| Crystal | Functional | Remark | Calculated Tauc gap [eV] |
|---|---|---|---|
| amorphous Sb20Ge14Se50S16 | r2SCAN with HSE06's shift | a learned potential made the glass; this method failed a lab check: Tauc gap, between like materials | 1.70 |